| Compound | Space group | System | Functional | Work function φ [eV] |
|---|---|---|---|---|
| (001) tetragonal CrAl$_{8}$ surface | I4/mmm, tetragonal | 5.9 Å thick layer | r²SCAN+rVV10 | 4.50 |
| (100) orthorhombic CsCu$_{5}$Se$_{3}$ surface | Pmma, orthorhombic | 19.8 Å thick layer | DFT-PBEsol | 4.19 |